DFT results

## PdCoMn4V6 in I4/mmm, No. 139
BLYP results
remark: doubtful
net moment: 0.1 μB/atom

## Ni2LaPC in Cmcm, No. 63
optPBE-vdW results
density of states within about 0.2 eV of the Fermi level: 0.850 states/eV per atom

## BaSi2 in P6/mmm, -1% uniaxial strain along [11-20]
revTPSS results
theoretical band gap: 0.0 eV
experiment: unstrained BaSi2 (orthorhombic): band gap = 1.3 eV (polycrystal, resistivity vs temperature)

## CsLiCl2 in P4/nmm
optPBE-vdW results
theoretical band gap: 5.2 eV

## SiIn in Amm2, No. 38
LDA results
remark: doubtful: it includes the strain energy of another functional's geometry
energy of formation: 0.3 eV/atom

## Ti5NbC6 in P-3m1, No. 164
PBEsol results
density of states within about 0.4 eV of the Fermi level: 0.221 states/eV per atom
shear modulus (Hill average): 193.2 GPa
Young's modulus (Hill average): 469.8 GPa
elastic constant C11: 533.1 GPa
elastic constant C12: 140.1 GPa
elastic constant C13: 158.1 GPa

## PtTiS2Se2 in P-3m1, No. 164, under 6 GPa pressure
r2SCAN+D3(BJ) results
remark: without LO-TO splitting
top optical phonon: 364 cm-1

## Al4P2AsSb in P3m1, No. 156
PBEsol results
theoretical smallest direct gap: 0.459 eV